Ca2H2O (P-3m1)
functional: DFT-HSE06
atomic volume: 13.1 Å³/atom

AlGePN$_{4}$ (I2$_{1}$2$_{1}$2$_{1}$, #24), temperature: 300
functional: Boltzmann equation in PET-MAD, on a structure that the potential relaxed and DFT didn't
average κ$_{L}$ at 300 K (MLIP, BTE): 64.29 W m⁻¹ K⁻¹
lattice thermal conductivity along the most conductive direction at 300 K from the Boltzmann transport equation with a machine-learned potential: 67.33 W m⁻¹ K⁻¹
MLIP-BTE phonon thermal conductivity at 300 K, minimised over all directions: 60.75 W m⁻¹ K⁻¹
κ$_{L}$,max/κ$_{L}$,min at 300 K (MLIP, BTE): 1.11
orientation-averaged phonon thermal conductivity at 300 K excluding phonon-isotope scattering (BTE with MLIP force constants): 69.74 W m⁻¹ K⁻¹
average phonon broadening relative to mode frequency at 300 K from the BTE with a machine-learning force field: 0.32 %

hafnium disilicide (P6$_{2}$22, #180)
functional: DFT-r2SCAN
shear modulus G: 113 GPa
elastic modulus (E): 268 GPa

1T-vanadium dichloride
functional: HSE06+D3
atomic volume: 20.6 Å³/atom

trigonal NaSc2O3 (P-3m1)
functional: DFT-r2SCAN
mass density: 3.90 g cm⁻³
decomposition energy (negative if stable): 120 meV per atom
crystal binding energy relative to isolated atoms: 6.04 eV per atom
DOS at E$_{F}$: 0.24 per eV per atom

Li$_{2}$Mn$_{2}$N$_{3}$ (C2/m, #12)
functional: DFT-r2SCAN
theoretical band gap E$_{g}$: 0.00 eV

distrontium copper trioxide (Immm, #71)
functional: r2SCAN+U
lowest Γ-point optical vibrational wavenumber: 119 1/cm

CuZnAuSiTe4 (I-4), temperature: 600, bands: hse06, carriers: holes, doping: 19
functional: phonons at Γ and the response to a field (r2SCAN)
static dielectric constant ε$_{s}$ (AMSET input): 14.5
effective energy of the polar optical phonons: 18 meV

CsRb3(SeH)2I2 (R-3m)
functional: r2SCAN+rVV10
mass density: 3.52 g cm⁻³
decomposition energy (negative if stable): 26 meV per atom
crystal binding energy relative to isolated atoms: 2.81 eV per atom

NaAl4W3Re4O27 (Pmc21), (110) surface
functional: DFT-r2SCAN
workfunction: 5.75 eV

Sm$_{3}$InS (Pnma, #62)
functional: r2SCAN, with independent particles
k$_{film}$(365 nm): 1.68
refractive index n of the film at 365 nm: 2.20

Mo3B2S9 (P-62m)
functional: DFT-r2SCAN
ion-clamped dielectric constant (r²SCAN): 9.29

Ti$_{2}$Nb$_{3}$MoC$_{6}$ (C2/m, #12)
functional: DFT-r2SCAN
bulk modulus K: 302 GPa

Na$_{14}$Cu$_{7}$Ti$_{5}$Sn$_{2}$O$_{28}$ (C2/m, #12)
functional: r2SCAN+U
bulk modulus K: 110 GPa

ZrSnO$_{4}$ (I4$_{1}$md, #109)
functional: DFT-r2SCAN
magnetic moment: 0.00 μ_B/atom

ScSnP$_{2}$ (R$\bar{3}$m, #166)
functional: DFT-r2SCAN
bulk modulus K: 86 GPa